amorphous SiO2 with 4.1 OH per nm², band of the twist of CH2 bonded to C and Si (mixed with the rock of CH3 bonded to C; the lower in wavenumber of 2 such; one mode per cell) at the reacting site after the step O-H* + O-Si(nPr)Cl2* → (O)2Si(nPr)Cl* + HCl (earlier: Si(nPr)Cl3 binds at O-H and loses Cl as HCl), 1.5 nm² cell by DFT (PBEsol) (remark: not checked against measurements; one small patch, and a learned potential made the glass; the product may have lower forms) -> IIR per cell (E ⊥ surface) 1.1 km/mol